Calculated properties

Within r2SCAN, a (112) slab of CaIn3Ni (Pnma, No. 62) (spin polarization neglected) is found to have a surface energy of 0.9 J/m2.

A (10-11) slab of BeGeLu (P-6m2, No. 187) was studied in r2SCAN+rVV10, where its surface energy equals 1.7 J/m2.

Within r2SCAN, a (11-1) slab of Mg2Nb2NiO8 (C2/c, No. 15) is found to have a surface energy of 1.2 J/m2.

Within r2SCAN, a (20-1) slab of P2Rb5Sb2 (C2/m, No. 12) (remark: perhaps lowered by a distortion) is found to have a surface energy of 0.2 J/m2.

The (10-12) surface of Hf3ZrN4 (P-6m2) was studied in r2SCAN, where its surface energy equals 2.1 J/m2.

A (110) slab of MoTa8 (I4/mmm, No. 139) was studied in r2SCAN, where its surface energy equals 2.6 J/m2.

A (100) slab of Ba3IrO6 (C2/m, No. 12) was studied in r2SCAN, where its surface energy equals 0.8 J/m2.

A (121) slab of GdFeO3-type O3TmV was studied in r2SCAN, where its surface energy equals 1.5 J/m2.

Within r2SCAN, a (210) slab of CNb3Re2 (P4132, No. 213) is found to have a surface energy of 2.8 J/m2.

Within r2SCAN, a (021) slab of BiCaO5Ta (Pbca, No. 61) is found to have a surface energy of 0.7 J/m2.

Within r2SCAN, the (111) surface of TaMo2B2 (P4/mbm) is found to have a surface energy of 3.0 J/m2.

A (10-10) slab of C14 Cr2Ta (spin polarization neglected) was studied in r2SCAN, where its surface energy equals 3.5 J/m2.

A (11-23) slab of silver antimony telluride (AgSbTe2) (R-3m, No. 166) was studied in r2SCAN+rVV10 (remark: perhaps lowered by a distortion), where its surface energy equals 0.5 J/m2.

Within r2SCAN+rVV10, a (010) slab of Au2F8Pb (P-1, No. 2) is found to have a surface energy of 0.4 J/m2.

A (211) slab of InTh2 (I4/mcm, No. 140) was studied in r2SCAN, where its surface energy equals 1.1 J/m2.

Within r2SCAN+rVV10, the (40-1) surface of Al2SnCl8 (C2/c) is found to have a surface energy of 0.1 J/m2.

A (11-20) slab of Co3SiTa2 (P63/mmc, No. 194) was studied in r2SCAN, where its surface energy equals 2.8 J/m2.

Within r2SCAN, a (011) slab of CGaZr3 (Cmcm, No. 63) is found to have a surface energy of 1.9 J/m2.

A (321) slab of A15 SbV3 (Pm-3n, No. 223) was studied in r2SCAN, where its surface energy equals 2.3 J/m2.

The (20-21) surface of Ca2Co12P7 (P-6) was studied in r2SCAN, where its surface energy equals 1.9 J/m2.

Within r2SCAN, a (11-21) slab of BiCaNa (P-62m, No. 189) (remark: may be polar) is found to have a surface energy of 0.5 J/m2.

Within r2SCAN, a (010) slab of AlSSm2 (Cmcm, No. 63) is found to have a surface energy of 0.8 J/m2.

A (10-1) slab of SbSc3Se2 (C2/c, No. 15) was studied in r2SCAN, where its surface energy equals 0.5 J/m2.

A (20-21) slab of Ga3Y (P63/mmc, No. 194) was studied in r2SCAN, where its surface energy equals 1.0 J/m2.